monoclinic SrAg₆Zn₆ intermetallic in C2/m, No. 12, neutral Ag self-interstitial, 26 atoms per supercell, pure elements as reference
functional: r2SCAN+SOC
formation energy E_f: 1.86 eV

tetragonal LaYAuZn intermetallic in P4mm, No. 99, neutral Au antisite on the Y site, 32 atoms per supercell, pure elements as reference
functional: DFT-HSE06
remark: doubtful: it includes the strain energy of another functional's geometry
formation energy E_f: 0.81 eV

Pt9InSn2 in P4/mmm, neutral Pt vacancy (site 3 of 4), 24-atom cell, from the pure elements
functional: SCAN+rVV10
remark: doubtful: it includes the strain energy of another functional's geometry
formation energy E_f: 1.19 eV

orthorhombic Mg₂Zn₃S₄Se in Imm2, No. 44, neutral Zn vacancy (site 1 of 3), 30 atoms per supercell, pure elements as reference
functional: SOGGA11
remark: doubtful: it includes the strain energy of another functional's geometry
formation energy E_f: 4.12 eV

tetragonal Nb₃Mo₉Al₄ intermetallic in P4̄m2, No. 115, neutral Mo vacancy (site 3 of 3), 32 atoms per supercell, pure elements as reference
functional: DFT-r2SCAN
formation energy E_f: 3.06 eV

orthorhombic TiHfCN in Pmm2, No. 25, neutral Hf antisite on the Ti site (next to 4 C and 2 N), 32 atoms per supercell, pure elements as reference
functional: DFT-PBEsol
formation energy E_f: -0.20 eV

RhPoBr, neutral Rh vacancy in a sheet, 36 atoms per supercell, pure elements as reference
functional: DFT-HSE06
formation energy E_f: 2.27 eV

monoclinic HfCo₄Zn₈ intermetallic in C2/m, No. 12, neutral Zn vacancy (14-fold site), 26 atoms per supercell, pure elements as reference
functional: DFT-HSE06
remark: doubtful: it includes the strain energy of another functional's geometry
formation energy E_f: 1.35 eV

La4GeAsS2 in P2/m, neutral As vacancy, 32-atom cell, from the pure elements
functional: DFT-r2SCAN
formation energy E_f: 4.31 eV

tetragonal Sr₂MgAu₃Al₄ intermetallic in P4̄m2, No. 115, neutral Al vacancy (site 2 of 3), 30 atoms per supercell, pure elements as reference
functional: r2SCAN+SOC
remark: doubtful: it includes the strain energy of another functional's geometry
formation energy E_f: 1.63 eV

orthorhombic cesium magnesium zinc arsenide (CsMg₂Zn₂As₃) in Pmmm, No. 47, neutral He interstitial, 32 atoms per supercell, pure elements as reference
functional: WC
remark: doubtful: it includes the strain energy of another functional's geometry
formation energy E_f: 0.61 eV

orthorhombic cesium tin fluoride (CsSnF₃) in Pnma, No. 62, neutral F vacancy (site 2 of 3), 40 atoms per supercell, pure elements as reference
functional: DFT-PBEsol
formation energy E_f: 4.93 eV